Computed values

When a (100)-oriented surface of KLiS (space group P4/nmm) (17.1 Å thick film) is calculated with HISS, the electron affinity (EA) is 1.2 eV.